Simulation summary

[PBEsol0] GeSe2 [#92]: theoretical band-gap energy = 2.62 eV [measured: GeSe2 (amorphous, glass): optical gap 2.24 eV (approximate)]
[AM05] Ag2BrCl [Cmmm] (remark: doubtful): direction-averaged optical dielectric constant = 4.138, polarization-averaged long-wavelength refractive index = 2.034
[GW (G0W0 from r2SCAN)] CuBiO2 [#194]: theoretical band-gap energy = 0.92 eV
[GGA-PBEsol] V2AlGa3Fe6 [#71]: electronic DOS in a window of about ±0.4 eV centered on the Fermi energy = 0.888 states/eV per atom, DOS spin polarization near E_F = -24.82 %, VRH shear modulus G = 118.5 GPa, E_Hill = 303.1 GPa, maximum zone-centre vibrational frequency of the computational cell = 369.1 cm⁻¹, maximum spin magnetic moment on a single atom = 0.287 μB